{"compound": "HgZn3O4", "space_group": "Pmn21", "system": "temperature: 300", "method": "HSE06", "largest eigenvalue of the κ_l tensor at 300 K (HSE06 + BTE) [W/mK]": 7.17, "direction-averaged LTC in the isotopically pure limit at 300 K (phonon BTE at the HSE06 level) [W/mK]": 6.08, "fraction of the scattering of heat-carrying phonons arising from four-phonon (4ph) processes in an HSE06 Boltzmann transport calculation at 300 K [%]": 14.7, "phonon mean free path at 50% cumulative lattice thermal conductivity at 300 K (BTE, HSE06) [nm]": 49.1, "a-axis lattice thermal conductivity at 300 K (BTE, HSE06) [W/mK]": 5.98, "κ_ph,b (300 K, HSE06 BTE) [W/mK]": 4.55}
{"compound": "rhombohedral scandium oxide Sc₂O₃", "space_group": "R3̄c", "method": "HSE06", "largest eigenvalue of the κ_l tensor at 300 K (HSE06 + BTE) [W/mK]": 15.65}
{"compound": "orthorhombic calcium niobium oxide CaNb₂O₄", "space_group": "Pbcm", "method": "HSE06", "largest eigenvalue of the κ_l tensor at 300 K (HSE06 + BTE) [W/mK]": 36.14}
{"compound": "trigonal magnesium zinc oxide MgZn₃O₄", "space_group": "P3m1", "method": "HSE06", "largest eigenvalue of the κ_l tensor at 300 K (HSE06 + BTE) [W/mK]": 44.59}
{"compound": "orthorhombic gallium aluminum nitride GaAl₂N₃", "space_group": "Cmc2₁", "system": "temperature: 300", "method": "HSE06", "largest eigenvalue of the κ_l tensor at 300 K (HSE06 + BTE) [W/mK]": 114.71, "direction-averaged LTC in the isotopically pure limit at 300 K (phonon BTE at the HSE06 level) [W/mK]": 113.73, "fraction of the scattering of heat-carrying phonons arising from four-phonon (4ph) processes in an HSE06 Boltzmann transport calculation at 300 K [%]": 1.7, "phonon mean free path at 50% cumulative lattice thermal conductivity at 300 K (BTE, HSE06) [nm]": 656.9, "a-axis lattice thermal conductivity at 300 K (BTE, HSE06) [W/mK]": 104.20, "κ_ph,b (300 K, HSE06 BTE) [W/mK]": 110.28}
{"compound": "sinoite (Si₂ON₂)", "method": "HSE06", "largest eigenvalue of the κ_l tensor at 300 K (HSE06 + BTE) [W/mK]": 99.00}
{"compound": "rhombohedral lanthanum tungsten oxide La₆WO₁₂", "space_group": "R3̄", "system": "temperature: 300", "method": "HSE06", "largest eigenvalue of the κ_l tensor at 300 K (HSE06 + BTE) [W/mK]": 3.76, "direction-averaged LTC in the isotopically pure limit at 300 K (phonon BTE at the HSE06 level) [W/mK]": 3.15, "fraction of the scattering of heat-carrying phonons arising from four-phonon (4ph) processes in an HSE06 Boltzmann transport calculation at 300 K [%]": 7.1, "phonon mean free path at 50% cumulative lattice thermal conductivity at 300 K (BTE, HSE06) [nm]": 29.3, "a-axis lattice thermal conductivity at 300 K (BTE, HSE06) [W/mK]": 2.84, "κ_ph,b (300 K, HSE06 BTE) [W/mK]": 2.84}
{"compound": "monoclinic VSbO₅", "space_group": "C2/c", "system": "temperature: 300", "method": "HSE06", "largest eigenvalue of the κ_l tensor at 300 K (HSE06 + BTE) [W/mK]": 5.38, "direction-averaged LTC in the isotopically pure limit at 300 K (phonon BTE at the HSE06 level) [W/mK]": 4.27, "fraction of the scattering of heat-carrying phonons arising from four-phonon (4ph) processes in an HSE06 Boltzmann transport calculation at 300 K [%]": 27.4, "phonon mean free path at 50% cumulative lattice thermal conductivity at 300 K (BTE, HSE06) [nm]": 9.7, "a-axis lattice thermal conductivity at 300 K (BTE, HSE06) [W/mK]": 4.33, "κ_ph,b (300 K, HSE06 BTE) [W/mK]": 3.26}
{"compound": "orthorhombic lanthanum molybdenum oxide LaMoO₃", "space_group": "Pnma", "system": "temperature: 300", "method": "HSE06", "remark": "without scattering by spins", "largest eigenvalue of the κ_l tensor at 300 K (HSE06 + BTE) [W/mK]": 5.46, "direction-averaged LTC in the isotopically pure limit at 300 K (phonon BTE at the HSE06 level) [W/mK]": 5.21, "a-axis lattice thermal conductivity at 300 K (BTE, HSE06) [W/mK]": 5.19, "κ_ph,b (300 K, HSE06 BTE) [W/mK]": 4.83, "lattice part of the thermal conductivity parallel to c at 300 K (Boltzmann transport theory, HSE06 hybrid DFT) [W/mK]": 5.46}
{"compound": "monoclinic zinc tin niobium oxide ZnSnNb₂O₈", "space_group": "C2/c", "system": "temperature: 300, grain: 20", "method": "HSE06", "largest eigenvalue of the κ_l tensor at 300 K (HSE06 + BTE) [W/mK]": 6.16, "direction-averaged LTC in the isotopically pure limit at 300 K (phonon BTE at the HSE06 level) [W/mK]": 4.51, "fraction of the scattering of heat-carrying phonons arising from four-phonon (4ph) processes in an HSE06 Boltzmann transport calculation at 300 K [%]": 11.1, "phonon mean free path at 50% cumulative lattice thermal conductivity at 300 K (BTE, HSE06) [nm]": 21.6, "a-axis lattice thermal conductivity at 300 K (BTE, HSE06) [W/mK]": 4.24, "κ_ph,b (300 K, HSE06 BTE) [W/mK]": 3.09}
{"compound": "MgGeTeO6", "space_group": "P-31c", "system": "temperature: 300", "method": "HSE06", "largest eigenvalue of the κ_l tensor at 300 K (HSE06 + BTE) [W/mK]": 14.33, "direction-averaged LTC in the isotopically pure limit at 300 K (phonon BTE at the HSE06 level) [W/mK]": 11.82, "fraction of the scattering of heat-carrying phonons arising from four-phonon (4ph) processes in an HSE06 Boltzmann transport calculation at 300 K [%]": 3.9, "phonon mean free path at 50% cumulative lattice thermal conductivity at 300 K (BTE, HSE06) [nm]": 40.7, "a-axis lattice thermal conductivity at 300 K (BTE, HSE06) [W/mK]": 14.33, "κ_ph,b (300 K, HSE06 BTE) [W/mK]": 14.33}
{"compound": "α-Li₂O", "system": "temperature: 300", "method": "HSE06", "largest eigenvalue of the κ_l tensor at 300 K (HSE06 + BTE) [W/mK]": 20.72, "direction-averaged LTC in the isotopically pure limit at 300 K (phonon BTE at the HSE06 level) [W/mK]": 21.43, "fraction of the scattering of heat-carrying phonons arising from four-phonon (4ph) processes in an HSE06 Boltzmann transport calculation at 300 K [%]": 11.1, "phonon mean free path at 50% cumulative lattice thermal conductivity at 300 K (BTE, HSE06) [nm]": 10.4, "a-axis lattice thermal conductivity at 300 K (BTE, HSE06) [W/mK]": 20.72, "κ_ph,b (300 K, HSE06 BTE) [W/mK]": 20.72}
{"compound": "MgCr2O4", "space_group": "Fd-3m", "system": "temperature: 300", "method": "HSE06", "remark": "without scattering by spins", "largest eigenvalue of the κ_l tensor at 300 K (HSE06 + BTE) [W/mK]": 60.43, "direction-averaged LTC in the isotopically pure limit at 300 K (phonon BTE at the HSE06 level) [W/mK]": 61.61, "a-axis lattice thermal conductivity at 300 K (BTE, HSE06) [W/mK]": 60.43, "κ_ph,b (300 K, HSE06 BTE) [W/mK]": 60.43, "lattice part of the thermal conductivity parallel to c at 300 K (Boltzmann transport theory, HSE06 hybrid DFT) [W/mK]": 60.43}
{"compound": "rhombohedral B₆P", "space_group": "R3̄m", "system": "temperature: 300", "method": "HSE06", "largest eigenvalue of the κ_l tensor at 300 K (HSE06 + BTE) [W/mK]": 228.94, "direction-averaged LTC in the isotopically pure limit at 300 K (phonon BTE at the HSE06 level) [W/mK]": 251.07, "fraction of the scattering of heat-carrying phonons arising from four-phonon (4ph) processes in an HSE06 Boltzmann transport calculation at 300 K [%]": 1.0, "phonon mean free path at 50% cumulative lattice thermal conductivity at 300 K (BTE, HSE06) [nm]": 599.5, "a-axis lattice thermal conductivity at 300 K (BTE, HSE06) [W/mK]": 228.94, "κ_ph,b (300 K, HSE06 BTE) [W/mK]": 228.94, "observed": "thermal conductivity = 38 W/(m K) (boron carbide type, polycrystal, 300 K)"}
{"compound": "tetragonal LiBO₂", "method": "HSE06", "largest eigenvalue of the κ_l tensor at 300 K (HSE06 + BTE) [W/mK]": 38.27}
{"compound": "Y3ScO6", "space_group": "Ia-3", "method": "HSE06", "largest eigenvalue of the κ_l tensor at 300 K (HSE06 + BTE) [W/mK]": 8.34}